Calculated properties

Crystal & Case & Functional & Remark & Result \\
\hline
single Bi atom on freestanding h-BN monolayer with a 21.8° tilt grain boundary of pentagon-heptagon (5-7) pairs containing B-B bonds & where it lands from above & r2SCAN+rVV10 & this method missed its lab check & height relative to the layer mid-plane (negative below) 3.09 angstrom \\
amorphous InGaZnO4 & O atom (neighbours Ga at 1.93 Å (which has 5 O), Ga at 2.09 Å (5 O), In at 2.14 Å (5 O); H at 1.77 Å; 1.78 Å from the defect) at an O vacancy holding one H (charge 0; as H on metal; the missing O was bonded to 1 In, 1 Ga and 1 Zn; nearest metals Ga at 1.6 Å, In at 1.8 Å, Ga at 2.6 Å, Ga at 3.5 Å and Ga at 3.6 Å) & HSE06 on r2SCAN geometries & not checked against measurements; a learned potential made the glass; the structure isn't a minimum in HSE06; this form is never the stable one in HSE06 & ¹⁷O Fermi contact term -31.7 MHz; ¹⁷O hyperfine coupling Axx (smallest-magnitude principal value) -22.2 MHz; intermediate-magnitude ¹⁷O A-tensor principal component -22.4 MHz; ¹⁷O hyperfine tensor eigenvalue of greatest magnitude -50.4 MHz \\
P-3m1 Pt2Al3(01-12) with a flat, clean surface & primitive surface cell & LAK + Boltzmann transport & the same calculation in r2SCAN missed its lab check on pure metals & surface diffuseness 1 − p (0 = fully specular) 0.510; resistivity increase due to surface scattering times film thickness, per surface, for thick films, averaged over the direction of current flow 14.87 μΩ cm nm; thickness-normalized surface resistivity contribution, Δρ·t per surface, thick film, [2-1-10] current direction 2.72 μΩ cm nm; thickness-normalized surface resistivity contribution, Δρ·t per surface, thick film, [01-1-1] current direction 26.78 μΩ cm nm; surface diffuseness 1 − p of the unrelaxed structure (0 = fully specular) 0.495; (ρ_film − ρ0)·t/2 for a thick film with two identical, totally diffuse surfaces 29.14 μΩ cm nm \\
tetragonal rutile tin dioxide & interstitial Pd (Pd(i)) & HSE06 hybrid DFT & a lower state may be missing; this method missed its lab check on levels & ZPL (e⁻ capture at q = +3) 1.67 eV; lattice relaxation energy for electron capture by the +3 charge state 1.28 eV; average phonon energy for electron capture in charge state +3 59 meV; Huang–Rhys factor (lower bound) for electron capture in the +3 charge state 21.6; classical activation energy for non-radiative electron capture by a centre of charge +3 0.03 eV \\
pair of neutral H and Ba atoms in vacuum & lowest electronic state found, spin-unrestricted & scalar-relativistic r2SCAN & - & net number of unpaired spins at a separation of 1.8 Å 1 \\
polar orthorhombic (Pca21) Hf0.5Zr0.5O2 with Mg on 3.12% of the cation sites and W on 3.12% of the cation sites & stress-free, one quasi-random Hf15Zr15MgWO64 cell & DFT (PBEsol) & - & orientationally averaged static dielectric constant, clamped cell 24.9; static relative permittivity εr along the long axis a at constant strain 21.9; ε22(0), electronic plus ionic, at fixed strain 27.2; εc at fixed strain (static, polar axis) 25.8 \\
Mn on W's site in free-standing monolayer 2H-WS2 & - & r2SCAN+rVV10 & such values missed their lab check & E(1+/0) - E_VBM 0.49 eV; E_CBM - E(1+/0) 1.49 eV; ε(+1/0) − E_vac -5.46 eV; E(0/1-) - E_VBM 1.50 eV; E_CBM - E(0/1-) 0.47 eV; ε(0/-1) − E_vac -4.45 eV \\
gaseous AsH(tBu) & name: (tert-butyl)hydridoarsenic & ωB97M-V without VV10//ωB97X-D3(BJ) & not checked against measurements & isotropic static electronic polarizability 12.6 Å3 \\
the reaction N2* → 2 N* on Ru/Si-terminated CsCl-type RuSi(110) & - & r2SCAN+rVV10//rev-vdW-DF2 & not checked against measurements & reaction energy E_rxn, non-interacting separate adsorbates 0.26 eV \\
antiparallel-stacked PtS2 bilayer in the AbC AcB configuration & at +4% biaxial strain, sites lettered from the bottom, anions in capitals & HSE06 on r2SCAN+rVV10 geometries & not checked against measurements & energy of the top of the valence band measured from the vacuum level on the upper side, at 0.25 of the distance from Γ to K -6.356 eV; fraction of the VBM probability density in layer 1 from the bottom 53 %; fraction of the VBM probability density in layer 2 from the bottom 47 %; CB minimum w.r.t. the vacuum above the top surface (k at 0.52 of Γ→M) -4.733 eV; projected weight of the lowest-energy conduction band state on layer 1 from the bottom 42 %; projected weight of the lowest-energy conduction band state on layer 2 from the bottom 58 % \\
wurtzite AlN with In on 41.7% of the cation sites & stress-free, one quasi-random Al28In20N48 cell & HSE06 hybrid DFT & the same calculation in r2SCAN+rVV10 missed its lab check & kt² 5.0 % \\
Lu-doped, O-deficient anatase TiO2 (2 Lu_Ti + 1 V_O in 8 f.u.) & lowest arrangement found, stress-free & HSE06 on r2SCAN+rVV10 geometries & the same calculation in r2SCAN+rVV10 missed its lab check; the anatase cell is probably only metastable; the anatase cell is partly reconstructed; these methods wrongly put other TiO2 phases below rutile & total energy with respect to the rutile phase -63.0 meV per formula unit \\